According to r2SCAN, Ag2AuS4TiTl (P-42m) has a mean high-frequency relative permittivity of 6.326 and a static refractive index n(0) averaged over directions of 2.515.
According to PBEsol, Na (Im-3m) (under biaxial strain of -1.5% in the (111) plane) has a ρ(300 K) of 3 micro-ohm cm. In experiments on unstrained Na (Im-3m), the resistivity is 4.3 μΩ cm (273 K).
According to BEEF-vdW, AlNbO4 (F-43m) has a polycrystalline Poisson's ratio ν (Hill average) of 0.397, a longitudinal sound velocity vl (polycrystalline) of 7.518 km/s, a vt (polycrystal) of 3.102 km/s and a Debye temperature from elastic constants of 361.8 K.
According to MACE-MPA-0 (machine-learned potential), PtPd (I41/amd) has a ΔHf of 0.0 eV atom⁻¹.
At the HISS level, AlGaS6Zn3 (R3m) shows a volume of 19 A^3/atom.
According to sX-LDA, Xe (P63/mmc) (pressurized to 3 GPa) (remark: without LO-TO splitting) has a maximum zone-center phonon frequency (no LO-TO splitting) of 92 cm-1.
At the r2SCAN level, Cl3CsK2 (P-3m1) (same cell size and shape as CsK2Br3) shows a calculated VBM–CBM gap of 5.2 eV.
According to PBEsol, Ga7NP3Sb3 (R3m) has a volume of 22 A^3/atom.
According to PBEsol, IO6ScSn (P312) (under biaxial strain of +2.4% in the (0001) plane, other dimensions fixed) (remark: doubtful) has a mean high-frequency relative permittivity of 5.684 and a static refractive index n(0) averaged over directions of 2.384.
At the PET-OMAD-S (machine-learned potential) level, ordered Ba0.25Sr0.75NiSi (I4mm) (under biaxial strain of +2.25% in the (100) plane, other dimensions fixed) shows an E(ε) − E(0) of 12.86 meV atom⁻¹ and an average in-plane stress (tensile positive) of 0.579 GPa.
According to PBEsol, Ba2Cu2SSe2 (C2/m) has a calculated VBM–CBM gap of 0.9 eV.
At the r2SCAN level, AtO6RbSr2 (R-3) shows a lowest optical-branch frequency at the BZ center (negative for an imaginary mode) of 84.41 cm-1, a mean high-frequency relative permittivity of 3.257, a static refractive index n(0) averaged over directions of 1.805 and a birefringence n∥ − n⊥ relative to the optic axis of 0.043.